DFT results

[HSE06] CsBrF2 (P63/mmc) (remark: without LO-TO splitting): ω_max(Γ) = 504 cm-1
[HSE12] Fe3PdN (Pm-3m): maximum local spin moment = 3.130 μ_B